Calculated properties

Q: What does PW91 give for Ga8P5N2Sb in R3m?
A: The ΔH_f is -0.22 eV atom⁻¹.

Q: What does rSCAN give for SnTiSr₂O₆ in P4/mbm, #127 (remark: doubtful: it includes the strain energy of another functional's geometry)?
A: The ΔH_f is -3.01 eV atom⁻¹.

Q: What does DFT (PBE) give for HfSTe in P6₃mc, #186 (remark: doubtful: it includes the strain energy of another functional's geometry)?
A: The ΔH_f is -1.07 eV atom⁻¹.

Task: estimate the DFT (PBE) result for GaAlAg₂Te₄ in I4̄, #82.
Answer: ΔH_f -0.32 eV atom⁻¹

Q: What does PET-OMat-S (machine-learned potential) give for Sc2Ni2N3Br3 in P-6m2?
A: The ΔH_f is -0.38 eV atom⁻¹.

Q: What does DFT (PBE) give for WMoS2Te2 in P-6m2 (remark: doubtful: it includes the strain energy of another functional's geometry)?
A: The ΔH_f is -0.47 eV atom⁻¹.

Task: estimate the DFT (PBEsol) result for CrNa₂O₄ in Cmcm, #63.
Answer: ΔH_f -1.97 eV atom⁻¹
In experiments on CrNa2O4 (Cmcm), the formation enthalpy is -1.9873 eV/atom (298 K).

Q: What does r2SCAN meta-GGA give for Sc₂YLaO₆ in R32, #155?
A: The ΔH_f is -3.83 eV atom⁻¹.

Task: estimate the PBE+D3(BJ) result for GaIn₂PAs₂ in Imm2, #44.
Answer: ΔH_f -0.20 eV atom⁻¹

Q: What does MACE-MPA-0 (machine-learned potential) give for PtCoMo₆ in Pm3̄, #200?
A: The ΔH_f is -0.02 eV atom⁻¹.

Q: What does DFT (PBE) give for Ni₄CoY in Cmmm, #65 (remark: doubtful: it includes the strain energy of another functional's geometry)?
A: The ΔH_f is -0.25 eV atom⁻¹.

Task: estimate the DFT-LDA result for As2I2F11 in C2 (remark: doubtful: it includes the strain energy of another functional's geometry).
Answer: ΔH_f -2.00 eV atom⁻¹

Q: What does DFT (PBE) give for Ti₄CP₂ in P6̄2m, #189?
A: The ΔH_f is -1.10 eV atom⁻¹.

Task: estimate the MACE-MPA-0 (machine-learned potential) result for Ti₂CuLaO₆ in P4/mmm, #123.
Answer: ΔH_f -2.78 eV atom⁻¹

Task: estimate the SevenNet-0+D3(BJ) (machine-learned potential) result for AlInO₃ in C2/m, #12.
Answer: ΔH_f -2.29 eV atom⁻¹

Task: estimate the DFT (PBEsol) result for Al₃Cu₂Ni in P4/mmm, #123.
Answer: ΔH_f -0.37 eV atom⁻¹

Task: estimate the MACE-MPA-0 (machine-learned potential) result for Pd₃PtSi₄ in R3, #146.
Answer: ΔH_f -0.42 eV atom⁻¹

Q: What does DFT (PBEsol) give for NbRbS₃ in Amm2, #38?
A: The ΔH_f is -1.02 eV atom⁻¹.

Task: estimate the PBE+U result for VCoMgO₄ in Pnma, #62.
Answer: ΔH_f -2.22 eV atom⁻¹

Q: What does DFT (PBEsol) give for InY₂N₃ in P3̄m1, #164?
A: The ΔH_f is -1.22 eV atom⁻¹.

Q: What does DFT (PBEsol) give for ZrLaNO₂ in Pmma, #51?
A: The ΔH_f is -2.75 eV atom⁻¹.

Task: estimate the SevenNet-l3i5 (machine-learned potential) result for AlTiAs₂ in P4̄m2, #115.
Answer: ΔH_f -0.40 eV atom⁻¹

Task: estimate the r2SCAN meta-GGA result for Sr3ZrHf2O9 in P4/mmm.
Answer: ΔH_f -3.68 eV atom⁻¹

Task: estimate the DFT (PBE) result for alpha-B₆O (remark: doubtful: it includes the strain energy of another functional's geometry).
Answer: ΔH_f -0.70 eV atom⁻¹